Calculated properties

When the F-vacancy pair (F_N–V_Ga) in wurtzite gallium nitride (charge +2, spin 3/2, about Cs symmetry, nucleus: Ga with 4 N at 1.93 to 1.95 Å, 1.94 Å from the atom with the most spin, mean of 2 alike) is calculated with PBEsol on HSE06 geometries (remark: a state with opposed spins is lower; the ground state is unsure; the isotropic part lacks core polarization), the gallium-69 contact hyperfine constant is -28.9 MHz and the anisotropic part (A∥ − a_iso)/2 of the ⁶⁹Ga hyperfine interaction is -0.59 MHz.
When an In atom (in CH3In; bonded to C, and to 2 O of the surface) of the adsorbed product of the step O-H* + O-InMe2* → (O)2InMe* + CH4 (earlier: InMe3 binds at O-H and loses Me as CH4) on OH-terminated amorphous SiO2 (4.1 OH nm⁻²) (θ = 0.69 nm⁻²) is calculated with PBEsol ΔSCF on r2SCAN+rVV10 geometries (remark: not checked against measurements; one small patch, and a learned potential made the glass; the surface is metastable, as it has a lower form; the product may have lower forms), the ΔCEBE(In 3d5/2) relative to In bonded to 3 C in gas-phase InMe3 is 1.18 eV.
We ran r2SCAN on r2SCAN+rVV10 geometries on a surface Hf atom (bonded to 6 O, and to F of the adsorbate; 3.3 Å below the adsorbate-free surface's top heavy atom; one of 2 alike) beside reacted F2 (split into 2 × F (on Hf)) on OH-terminated amorphous HfO2 (6.7 OH nm⁻²) (θ = 0.84 nm⁻²) (remark: one small patch, and a learned potential made the glass; other products may be lower) and found that its ground-state q_Bader(Hf) is 2.64 e, its QTAIM charge of Hf in the presence of the core hole, including the hole's charge is 2.79 e and its highest minus lowest initial-state Hf 4f7/2 core-level shift (CLS) among like atoms is 0.25 eV.
We ran ωB97M-V/C-PCM//B3LYP-D4 on the aqueous cleavage of the Sb-O bond of Sb(OH)2-OSb(OH)2 (a cluster model of the native oxide of a III-V compound of Sb) by water (3 further explicit waters, in pure water, associative path) (remark: this method missed its lab check; in ωB97M-V/SMD it lies below a neighboring minimum, so is no barrier from that side) and found that its relative free energy of the second transition structure (H transfer) at 25 °C, with the sum of the isolated reactants set to zero is 56.5 kJ mol⁻¹.
We ran r²SCAN on a Ga atom (bonded to 5 O; 2.80 Å from the defect) at an O vacancy (charge +2; the missing O was bonded to 2 In, 1 Ga and 1 Zn; nearest metals In at 2.3 Å, Zn at 2.4 Å, In at 2.5 Å, Ga at 2.8 Å and Zn at 3.3 Å) in amorphous InGaZnO4 (remark: not checked against measurements; a learned potential made the glass; without the cell's charged background, about 0.2 eV higher per unit of positive charge; with the core hole its sign may differ) and found that its Ga 1s binding energy shift in the initial-state approximation, relative to the Ga mean in the pristine film is 0.31 eV and its initial-state chemical shift of the Ga 1s XPS binding energy from the same atom's defect-free value is -0.10 eV.
When a single Mo adatom on Ta(110) with Al in a quarter of its top layer is calculated with PBEsol (remark: not checked against measurements; the added element's arrangement is assumed), the Ed (hopping, easiest direction) is 1.327 eV and the energy barrier for the exchange mechanism with a surface atom is 1.447 eV.
We ran r2SCAN+rVV10 on an inhibitor layer of pyridine (bound by pyridine → C5H4N* + H*) on amorphous MoO3 with 4.1 OH per nm² (a model of molybdenum's native oxide) (1.46 nm² cell) (remark: this method missed its lab check on layers' densities and losses; its electronic state is in doubt; not fully relaxed; one more molecule would fit; one patch of a glass that a learned potential made; sensitive to the site; some protons have moved; this layer may not form) and found that its incremental reaction energy per molecule from 1.4 to 2 molecules per nm² is -0.87 eV and its incremental reaction energy per molecule from 2 to 2.7 molecules per nm² is -0.34 eV.
When the reaction Mo(PhEt)2 → C16H19Mo* + H* (by C-H scission; Mo(PhEt)2 = bis(ethylbenzene)molybdenum) at a full inhibitor layer of acetylacetone (enol) (bound by Hacac → C5H7O2* + ½ H2; 3.3 per nm²) on clean (110) facet of Mo (1.54 nm² periodic slab, gas held at 10 Pa) is calculated with transition-state theory on optB88-vdW//r2SCAN+rVV10 (remark: not checked against measurements; with estimated vibrations), the log k (base 10, k in s⁻¹) for the surface reaction from the adsorbed state at 250 °C is -7.9.
We ran ωB97M-V//r2SCAN+rVV10 on the reaction Ga(OiPr)* + F* + iPrOH(g) → Ga(OiPr)2* + HF(g) at a top Ga atom (originally bonded to 3 F and 2 O) on fluorinated beta-Ga2O3(010), 11.6 F/nm² (surface unit cell of 1.37 nm²) (remark: not checked against measurements; a state may be metastable; the surface is metastable, as it has a lower form) and found that its reaction energy of the ligand's uptake is -0.12 eV.
We ran harmonic transition-state theory on RPBE//rev-vdW-DF2 on the Ti(NH2)Cl4 + H → Ti(NH2)Cl3 + HCl reaction with all species adsorbed on N/Ti-terminated TiN(100) (remark: only an estimate, as no saddle converged; a reactant or product has no intact minimum) and found that its log10 of the forward rate constant in site⁻¹ s⁻¹ at 200 °C and unit coverages is -2.4, its log10 of the forward rate constant in site⁻¹ s⁻¹ at 300 °C and unit coverages is 0.4 and its log10 of the forward rate constant in site⁻¹ s⁻¹ at 400 °C and unit coverages is 2.4.
When wurtzite GaN doped with 16.7% B on the cation sites (unstressed, one Ga40B8N48 SQS, uniform polarity inversion across the flat-layer hexagonal state) is calculated with r2SCAN+rVV10 (remark: not checked against measurements), the ferroelectric switching energy barrier is 397.6 meV per formula unit and the relative energy of the reversed state (initial state = 0, dopants not redistributed) is 4.0 meV per formula unit.
When HCHO(ads) → CH2(ads) + O(ads) on the Cu(111) surface is calculated with RPBE//rev-vdW-DF2 (remark: the reactant is unbound in this method, so this means little), the forward activation barrier from the adsorbed reactant is 1.37 eV.
When a pair of neutral Ga and Ag atoms in vacuum (lowest electronic state found, relative to the separated-atom limit) is calculated with scalar-relativistic LDA (remark: not checked against measurements), the interaction energy at a separation of 1.3 Å is 38.35 eV, the interaction energy at a separation of 1.4 Å is 23.20 eV, the interaction energy at a separation of 1.5 Å is 13.61 eV, the interaction energy at a separation of 1.6 Å is 7.488 eV, the interaction energy at a separation of 1.8 Å is 1.054 eV and the interaction energy at a separation of 2 Å is -1.538 eV.
We ran r²SCAN on Zr on Y's site in cubic Y2O3 (Ia-3) (on the 8a site with 6 O neighbours at a mean 2.28 Å) (remark: this charge state isn't settled) and found that its distance between Zr and its nearest neighbor O in the 0 charge state is 2.22 Å and its displacement of Zr from the lattice site in charge state 0 is 0.01 Å.
We ran r²SCAN on a free-standing 0.88 nm thick (100) film of cobalt monosilicide (P2_13) (16-atomic-layer slab, Co/Si termination on both sides, each cleaved 0.87 Å above the next Co/Si layer, in-plane current along the more conductive <100> direction at 300 K) (remark: not checked against measurements; magnetic here, unlike the bulk, perhaps spuriously; functionals differ widely on its moments) and found that its ballistic conductance per unit width is 2.26 G₀/nm, its area-specific ballistic conductance G_bal/A is 0.200 ×10¹⁵ S/m², its ballistic conductance per unit area relative to bulk is 3.04, its fraction of bulk conductivity at the same constant scattering time is 4.51 and its majority-spin fraction of the ballistic conductance is 58 %.
When an O atom (bonded to N) of intact adsorbed NO on Ru(0001) with 1 ML of H in fcc sites (θ = 0.99 nm⁻²) is calculated with RPBE ΔSCF on r2SCAN+rVV10 geometries (remark: not checked against measurements; a bond of the surface opens), the shift in O 1s core ionisation energy (binding energy plus adsorbate-free surface work function) relative to oxygen attached to 2 H in H2O gas is -4.53 eV.
We ran r²SCAN on P migration by the interstitial mechanism in zinc-blende SiGe (F-43m) (an ordered alloy, path: the lowest for long-range travel, charge -1) (remark: a rival form or path lies close; not checked against measurements) and found that its lowest principal value of the migration dipole tensor, P_saddle − ⟨P_ground⟩ with the ground state averaged over its orientations (positive when it dilates the lattice) is -8.1 eV, its middle eigenvalue of ΔP = P_saddle − ⟨P_ground state⟩, with ⟨ ⟩ the average over orientations (positive for lattice expansion) is -3.2 eV and its highest principal value of the activation elastic dipole tensor (saddle point minus orientation-averaged ground state, positive for expansion) is 12.4 eV.
We ran transition-state theory on rev-vdW-DF2//r2SCAN+rVV10 on the reaction SiH4 → SiH3* + H* (opening one of the surface's Si-Si bonds) on Si(100)-(2×1), with one Cl on each dimer atom (1.18 nm² cell, gas at 10 Pa) (remark: this method missed its lab check on sticking probabilities; with estimated vibrations) and found that its log k (base 10, k in s⁻¹) for the surface reaction from the adsorbed state at 250 °C is -10.7.
We ran a collision-limit estimate on r2SCAN-D4//PBE0-D3(BJ) on the gas-phase reaction Ni(allyl)2 → Ni(allyl) + allyl (remark: not checked against measurements) and found that its common logarithm of an upper bound on the high-pressure-limit rate constant in s⁻¹ at 200 °C is -18.6, its common logarithm of an upper bound on the high-pressure-limit rate constant in s⁻¹ at 300 °C is -11.8 and its common logarithm of an upper bound on the high-pressure-limit rate constant in s⁻¹ at 400 °C is -7.1.
When the reaction SiH2Cl2(g) → SiHCl2* + H* (dissociative adsorption) at the two atoms of one dimer (bare Si and bare Si) on adsorbate-free Si(001)-2×1 with one C atom on the nearest crystallographically similar top site not bonded to the site (surface cell area 2.36 nm²) is calculated with RPBE//r2SCAN+rVV10 (remark: r2SCAN+rVV10 missed its lab check on barriers), the Ea (relative to the adsorbed state) is 0.13 eV, the ΔETS with reactants at infinite separation as reference is 0.30 eV, the backward reaction barrier is 1.94 eV and the max(Ej − Ei) over all states i and later states j of the reaction path is 0.30 eV.
We ran ωB97M-V/SMD//B3LYP-D4 with 12 explicit outer waters plus a DLPNO-CCSD(T) correction found without them on complex formation in water (C2H4O3 + [TiO(OH)4]²⁻ → [TiO(C2H2O3)(OH)2]²⁻ + 2 H2O) (ligand, in any protonation state: glycolate) (remark: not checked against measurements, and ωB97M-V/SMD's mean absolute error on binding constants is 1.8 log units) and found that its decadic logarithm of Keq at 25 °C is 12.4.
When the gas-phase reaction SiCl(OMe)3 → Si(OMe)3 + Cl is calculated with a collision-limit estimate on ωB97M(2)//PBE0-D3(BJ) (remark: not checked against measurements), the common logarithm of an upper bound on the high-pressure-limit rate constant in s⁻¹ at 200 °C is -38.2, the common logarithm of an upper bound on the high-pressure-limit rate constant in s⁻¹ at 300 °C is -28.5 and the common logarithm of an upper bound on the high-pressure-limit rate constant in s⁻¹ at 400 °C is -21.7.
When gaseous SeHMe⁻ (doublet, in loosely held pieces, anion of: hydrido(methyl)selenium) is calculated with ωB97X-D3(BJ) (remark: the ion is at best metastable), the closest Se-H distance is 1.469 Å and the Se–C distance is 3.330 Å.
When P42/nmc-phase HfO2 with 12.5% Mo cation substitution compensated by vacancies on 6.25% of the cation sites (zero pressure, one Hf26Mo4O64 SQS) is calculated with LDA (remark: not checked against measurements; the tetragonal cell is distorted, and is tetragonal only on average), the calculated bandgap energy (counting any defect levels) is 2.06 eV.
We ran transition-state theory on r2SCAN+rVV10 on tris(dimethylamino)(methyl)silane adsorbed on clean (110) facet of W (1.13 nm² surface unit cell) and found that its Arrhenius activation energy for molecular desorption (250 °C) is 1.91 eV, its log10 of the prefactor of molecular desorption in s⁻¹ at 250 °C is 21.8, its lg(k_des/s⁻¹), molecular desorption, T = 150 °C is -0.9, its lg(k_des/s⁻¹), molecular desorption, T = 250 °C is 3.4, its lg(k_des/s⁻¹), molecular desorption, T = 350 °C is 6.4 and its lg(k_des/s⁻¹), molecular desorption, T = 450 °C is 8.5.
When a Ga atom (neighbours O at 1.81, 1.84 and 1.85 Å; H at 1.59 Å; nearest metal Ga at 3.06 Å; 1.59 Å from the defect) at an O vacancy holding one H (charge 0; as H on metal; the missing O was bonded to 3 Ga and 1 Zn; nearest metals Ga at 1.6 Å, Ga at 1.9 Å, Ga at 2.3 Å, Zn at 2.7 Å and Ga at 3.4 Å) in amorphous Ga-Zn-O with Ga:Zn = 5:1 is calculated with r²SCAN (remark: not checked against measurements; a learned potential made the glass; this method's Ga and In couplings were 30 to 70% too small in two measured radicals; the isotropic part lacks core polarization; this form is never the stable one in HSE06), the ⁶⁹Ga Fermi-contact hyperfine constant is 493 MHz, the principal ⁶⁹Ga hyperfine coupling constant of smallest magnitude is 470 MHz, the intermediate-magnitude ⁶⁹Ga A-tensor principal component is 471 MHz and the gallium-69 principal hyperfine parameter A of largest magnitude is 537 MHz.
When gaseous BiI⁻ (doublet, anion of: bismuth monoiodide) is calculated with ωB97X-D3(BJ) (remark: a ground state's spin is unsure), the charge on the Bi atom from Hirshfeld population analysis (HPA) is -0.57 e, the charge on the I atom from Hirshfeld population analysis (HPA) is -0.43 e, the Hirshfeld Nα − Nβ for the Bi atom is 0.94 and the Hirshfeld Nα − Nβ for the I atom is 0.06.
When single Pt adatom on a free-standing h-BN monolayer containing a single N vacancy is calculated with HSE06+rVV10 on r2SCAN+rVV10 geometries (remark: the same calculation in r2SCAN+rVV10 missed its lab check), the E_sheet + E_free atom − E_sheet+atom at the most stable site is 7.10 eV, the saddle-point energy for passing through, measured from the free-atom limit is -2.93 eV, the energy at the most stable site relative to an adatom on the pristine sheet is -5.55 eV and the relative energy of the pass-through transition state (zero: adatom on pristine sheet) is -1.38 eV.
When NbSiAs (P4/nmm) (geometry optimized at the r²SCAN level) is calculated with r²SCAN, the product of bulk resistivity and electron mean free path for current along a, with constant mean free path is 44.2 ×10⁻¹⁶ Ω m², the ρλ along the c axis at constant λ is 54.8 ×10⁻¹⁶ Ω m² and the ρλ product (constant mean free path, from the direction-averaged conductivity) is 47.2 ×10⁻¹⁶ Ω m².
We ran scalar-relativistic r2SCAN on an isolated pair of neutral Ga and Kr atoms (lowest electronic state found, spin-unrestricted) and found that its number of unpaired electrons (nα − nβ) at r = 3.25 Å is 1.
We ran HSE06-D3(BJ)//r2SCAN+rVV10 on the reaction MoCl5 → MoCl4* + Cl* at a full inhibitor layer of butanoic acid (bound by nPrCOOH + OH* → C4H7O2* + H2O; 4.5 per nm²), less one molecule per cell, on amorphous Al2O3 surface with an OH density of 7.2 nm⁻² (1.11 nm² surface unit cell) (remark: not checked against measurements; one patch of a glass that a learned potential made; the reference layer relaxed to a lower form; the slab has a lower form) and found that its ΔEr for forming the adsorbed products from the non-interacting reactants is -0.28 eV.
When Sb at the Be position in wurtzite beryllium oxide is calculated with r2SCAN with HSE06 band edges (remark: an unsure finite-size correction; the host's gap may be too narrow), the (2+/3+) thermodynamic transition level above the valence band edge is 2.83 eV, the (2+/3+) thermodynamic transition level below the conduction band edge is 6.73 eV, the (+/2+) thermodynamic transition level above the valence band edge is 3.16 eV, the (+/2+) thermodynamic transition level below the conduction band edge is 6.40 eV, the (3−/2−) thermodynamic transition level above the valence band edge is 7.91 eV and the (3−/2−) thermodynamic transition level below the conduction band edge is 1.66 eV.